Calculations on silicon-site platinum (Pt_Si) in beta-Si3N4 (q = 0) with DFT-r2SCAN yield a mean Bader charge on 3 Si atoms at 3.2 Å from the defect centre of 3.09 e, a mean Bader charge on 2 N atoms at 3.2 Å from the defect centre of -2.30 e, a mean Bader charge on 2 Si atoms at 3.3 Å from the defect centre of 3.08 e, a mean Bader charge on 2 Si atoms at 3.5 Å from the defect centre of 3.07 e and a mean Bader charge on 2 N atoms at 5.1 Å from the defect centre of -2.31 e.
Calculations on a surface Si atom (bonded to O and 2 C, and to O of the adsorbate; 1.3 Å below the adsorbate-free surface's top heavy atom) beside reacted H2O2 (split into CH4O (with CH3 from the slab, with no bond to the surface) and OH (on Si)) on α-cristobalite SiO2(101) with 2.4 OSiMe3 and 2.4 OH per nm² (coverage 0.61 per nm²) with r2SCAN on r2SCAN+rVV10 geometries (remark: one of several forms of this termination; other products may be lower) yield a Bader atomic charge q(Si) in the electronic ground state of 3.01 e and a Q_Bader of Si (final state, incl. core-hole charge) of 2.59 e.
Calculations on a complex of a nitrogen monovacancy and a hydrogen interstitial (V_N–H_i) in Si2N2O [Cmc2_1] (charge -2, atom: Si with 1 H at 1.56 Å, 1 O at 1.78 Å, 2 N at 1.93 to 2.01 Å and 2 Si at 2.35 to 2.38 Å, 1.1 Å from the defect) with DFT-r2SCAN yield a ground-state q_Bader(Si) of 2.65 e and a Δq_Bader(Si) relative to the pristine bulk of -0.48 e.
With r2SCAN on r2SCAN+rVV10 geometries, we obtain for a surface Si atom (bonded to 3 Si, and to Cl of the adsorbate; 1.5 Å below the adsorbate-free surface's top heavy atom) beside reacted ZrCl4 (split into Cl3FZr (with F from the slab, on F) and Cl (on Si)) on F–Si(100)(2×1) with one Si–F bond per dimer atom (surface coverage 0.85 nm⁻²) (remark: other products may be lower) a Bader atomic charge q(Si) in the electronic ground state of 0.77 e and a Q_Bader of Si (final state, incl. core-hole charge) of -0.49 e.
With DFT-r2SCAN, we obtain for a complex of carbon-site nitrogen and a nitrogen interstitial (N_C–N_i) in 4H-SiC [P6_3mc] (4H, q = 0, C site (4 × Si at 1.88–1.90 Å)) a Bader charge of one Si atom 2.0 Å from the defect center of 2.83 e, a mean Bader charge on 3 Si atoms at 2.1 Å from the defect centre of 2.83 e, a mean Bader charge on 4 C atoms at 3.0 Å from the defect centre of -2.72 e, a Bader charge of one C atom 3.1 Å from the defect center of -2.71 e, a mean Bader charge on 7 C atoms at 3.2 Å from the defect centre of -2.75 e and a Bader charge of one Si atom 3.7 Å from the defect center of 2.74 e.
Calculations on a surface Si atom (bonded to H, 3 Co and 3 Si, and to Si of the adsorbate; 0.1 Å below the adsorbate-free surface's top heavy atom) beside reacted Si2H6 (split into SiH3 (on Co) and SiH3 (on Co and Si)) on CoSi2(111) (bare, Si-Co-Si termination) (surface coverage 0.91 nm⁻²) with r2SCAN on r2SCAN+rVV10 geometries (remark: other products may be lower) yield a Bader atomic charge q(Si) in the electronic ground state of 0.85 e and a Q_Bader of Si (final state, incl. core-hole charge) of -0.18 e.
With r2SCAN on r2SCAN+rVV10 geometries, we obtain for a Si atom (in Cl2HSi; bonded to H and 2 Cl, and to O of the surface) of reacted SiHCl3 (split into Cl2HSi (on O) and Cl (on Ga)) on amorphous InGaZnO4 with 6.9 OH per nm² (coverage 0.86 per nm²) (remark: one small patch, and a learned potential made the glass; the surface is metastable, as it has a lower form; other products may be lower) a Bader atomic charge q(Si) in the electronic ground state of 2.90 e, a Q_Bader of Si (final state, incl. core-hole charge) of 2.47 e and a number of electrons gained by the adsorbate on core-hole formation from Bader analysis, which overestimates the charge transfer of 0.31.
With r2SCAN on r2SCAN+rVV10 geometries, we obtain for a Si atom (bonded to C and 3 Cl, and to O of the surface) of intact adsorbed SiMeCl3 on amorphous Al2O3 with 7.2 OH per nm² (coverage 0.90 per nm²) (remark: one small patch, and a learned potential made the glass; the surface is metastable, as it has a lower form; at best metastable, as a reacted form is lower; a bond of the surface opens) a Bader atomic charge q(Si) in the electronic ground state of 2.88 e, a Q_Bader of Si (final state, incl. core-hole charge) of 2.15 e and a number of electrons gained by the adsorbate on core-hole formation from Bader analysis, which overestimates the charge transfer of 0.22.